Simulation summary

DFT-r2SCAN predicts that ScFeSi [Pnma] (no spin) has a ΔEf of -0.52 eV atom⁻¹.
r²SCAN+rVV10 gives Sc16Sb15Te [Im-3m] a bulk elastic modulus of 72 GPa.
DFT-r2SCAN gives TiClF3 [I41/a] an atomic volume of 17.6 Å^3/atom.
DFT-r2SCAN gives RbHf4Ta2N9 [Cmcm] a ΔEf of -1.54 eV atom⁻¹.
DFT-r2SCAN predicts that Cu2AsO4 [I41/amd] has an atomic volume of 11.3 Å^3/atom.
r²SCAN+rVV10 gives Mg4ZnSe5 [R3m] an atomic volume of 25.3 Å^3/atom.
DFT-r2SCAN gives the (041) facet of KNiIn4 [Cmcm] (NSP calculation) a surface formation energy of 0.55 J/m2.
DFT-r2SCAN gives Y5Si3 [I4/mcm] a magnetic moment per atom of 0.09 μ_B/atom.